Task: estimate the ωB97M-V//ωB97X-D3(BJ) result for gaseous Bi(SiH3)2 (name: bis(silyl)bismuth).
Answer: Bi 6p weight in the excess-electron MO of the relaxed anion 88 %, H 1s weight in the excess-electron MO of the relaxed anion 7 % and r$_{rms}$ of the extra electron's orbital in the relaxed anion 2.0 angstrom

Q: What does ωB97M-V//ωB97X-D3(BJ) give for gaseous Bi(OH) (name: hydroxobismuth)?
A: The Bi 6p weight in the excess-electron MO of the relaxed anion is 96 % and the r$_{rms}$ of the extra electron's orbital in the relaxed anion is 2.1 angstrom.